Compound	Space group	Case	Functional	Remark	¹H isotropic hyperfine coupling constant [MHz]	¹H dipolar hyperfine coupling T (A∥ = a_iso + 2T) [MHz]	Spin density integrated over the atom's Voronoi cell [electrons]
β-Si3N4	P63/m	C on Si's site next to interstitial H, charge 0, spin 1/2, about Cs symmetry, nucleus: H with 1 N at 1.00 Å, part of the defect, 1.88 Å from the atom with the most spin	r²SCAN on HSE06 geometries	this charge is never the stable one	0.62	8.34	0.015
alpha-quartz SiO2	P3221, No. 154	As substituting for Si neighboring a H interstitial, charge -1, spin 1/2, about C1 symmetry, nucleus: H with 1 O at 0.97 Å, part of the defect, 2.55 Å from the atom with the most spin	DFT-HSE06	this charge is never the stable one	-0.12	3.95	0.016
monoclinic HfO2	P21/c	F on O's site next to interstitial H, charge -1, spin 1/2, on the O site with 3 Hf at a mean 2.08 Å, about C1 symmetry, nucleus: H with 2 Hf at 2.00 to 2.05 Å, 1 F at 2.14 Å and 3 O at 2.20 to 2.25 Å, part of the defect, 3.11 Å from the atom with the most spin	DFT-HSE06	this charge is never the stable one	-0.26	0.94	0.001
h-BN	-	H interstitial, at the measured lattice, charge 0, spin 1/2, about C3v symmetry, nucleus: H with 1 B at 1.37 Å, part of the defect and with the most spin	DD-PBE0 on HSE06 geometries	this charge is never the stable one	973	7.46	0.440